DFT results

We ran Boltzmann equation in r2SCAN on TaVO4 (I41md) and found that its share of the lattice thermal conductivity that is tunnelling between modes at 300 K by the Boltzmann equation in r2SCAN is 4.93 % and its mean width of the phonons, as a share of their frequency, at 300 K by the Boltzmann equation in r2SCAN is 1.77 %. When Al$_{5}$As$_{3}$S$_{3}$ (No. 25) is calculated with Boltzmann equation in r2SCAN, the share of the lattice thermal conductivity that is tunnelling between modes at 300 K by the Boltzmann equation in r2SCAN is 0.34 %, the ratio of the best direction's lattice thermal conductivity to the worst's at 300 K by the Boltzmann equation in r2SCAN is 2.72, the lattice thermal conductivity in its worst direction at 300 K by the Boltzmann equation in r2SCAN is 12.53 W/(m K), the mean width of the phonons, as a share of their frequency, at 300 K by the Boltzmann equation in r2SCAN is 0.58 %, the mean lattice thermal conductivity at 300 K by the Boltzmann equation in r2SCAN is 21.99 W/(m K) and the mean lattice thermal conductivity in r2SCAN at 300 K in grains of 20 nm is 4.04 W/(m K). We ran Boltzmann equation in r2SCAN+rVV10 on ZrAsS (No. 71) and found that its share of the lattice thermal conductivity that is tunnelling between modes at 300 K by the Boltzmann equation in r2SCAN is 0.69 % and its mean width of the phonons, as a share of their frequency, at 300 K by the Boltzmann equation in r2SCAN is 0.49 %. When Ag$_{2}$InGaTe$_{4}$ (No. 82) is calculated with Boltzmann equation in r2SCAN, the share of the lattice thermal conductivity that is tunnelling between modes at 300 K by the Boltzmann equation in r2SCAN is 4.45 %, the ratio of the best direction's lattice thermal conductivity to the worst's at 300 K by the Boltzmann equation in r2SCAN is 1.04, the lattice thermal conductivity in its worst direction at 300 K by the Boltzmann equation in r2SCAN is 1.68 W/(m K), the mean width of the phonons, as a share of their frequency, at 300 K by the Boltzmann equation in r2SCAN is 4.00 %, the mean lattice thermal conductivity at 300 K by the Boltzmann equation in r2SCAN is 1.73 W/(m K) and the mean lattice thermal conductivity in r2SCAN at 300 K in grains of 20 nm is 0.548 W/(m K). When tetragonal Sr$_{2}$ZnMoO$_{6}$ is calculated with Boltzmann equation in r2SCAN, the share of the lattice thermal conductivity that is tunnelling between modes at 300 K by the Boltzmann equation in r2SCAN is 34.09 %, the ratio of the best direction's lattice thermal conductivity to the worst's at 300 K by the Boltzmann equation in r2SCAN is 1.20, the lattice thermal conductivity in its worst direction at 300 K by the Boltzmann equation in r2SCAN is 1.63 W/(m K), the mean width of the phonons, as a share of their frequency, at 300 K by the Boltzmann equation in r2SCAN is 7.17 % and the mean lattice thermal conductivity in r2SCAN at 300 K is 1.73 W/(m K). When Sr2TmTaO6 (P21/c) is calculated with Boltzmann equation in r2SCAN, the share of the lattice thermal conductivity that is tunnelling between modes at 300 K by the Boltzmann equation in r2SCAN is 14.43 %, the ratio of the best direction's lattice thermal conductivity to the worst's at 300 K by the Boltzmann equation in r2SCAN is 1.06, the lattice thermal conductivity in its worst direction at 300 K by the Boltzmann equation in r2SCAN is 3.36 W/(m K), the mean width of the phonons, as a share of their frequency, at 300 K by the Boltzmann equation in r2SCAN is 2.93 % and the mean lattice thermal conductivity in r2SCAN at 300 K is 3.43 W/(m K). When chalcopyrite MgSnP$_{2}$ is calculated with Boltzmann equation in r2SCAN, the share of the lattice thermal conductivity that is tunnelling between modes at 300 K by the Boltzmann equation in r2SCAN is 0.66 %, the ratio of the best direction's lattice thermal conductivity to the worst's at 300 K by the Boltzmann equation in r2SCAN is 1.16, the lattice thermal conductivity in its worst direction at 300 K by the Boltzmann equation in r2SCAN is 18.48 W/(m K), the mean width of the phonons, as a share of their frequency, at 300 K by the Boltzmann equation in r2SCAN is 0.72 % and the mean lattice thermal conductivity at 300 K by the Boltzmann equation in r2SCAN is 19.48 W/(m K). We ran Boltzmann equation in r2SCAN on Ba$_{3}$In$_{2}$O$_{6}$ (No. 139) and found that its share of the lattice thermal conductivity that is tunnelling between modes at 300 K by the Boltzmann equation in r2SCAN is 15.30 %, its ratio of the best direction's lattice thermal conductivity to the worst's at 300 K by the Boltzmann equation in r2SCAN is 1.38, its lattice thermal conductivity in its worst direction at 300 K by the Boltzmann equation in r2SCAN is 1.90 W/(m K), its mean width of the phonons, as a share of their frequency, at 300 K by the Boltzmann equation in r2SCAN is 5.74 %, its mean lattice thermal conductivity at 300 K by the Boltzmann equation in r2SCAN is 2.38 W/(m K) and its mean lattice thermal conductivity in r2SCAN at 300 K in grains of 20 nm is 1.55 W/(m K).